DFT results

r2SCAN run on niobium monoarsenide (space group I41md), unsupported (001) film with a thickness of 0.59 nm, made, 4 atomic layers, unlike faces with the top one Nb-terminated, with 8.3 H atoms/nm² adsorbed in an ordered layer on the top face (remark: this method missed its lab check on elements' work functions; magnetic here, unlike the bulk, perhaps spuriously) finished: average work function of the top and bottom surfaces = 5.22 eV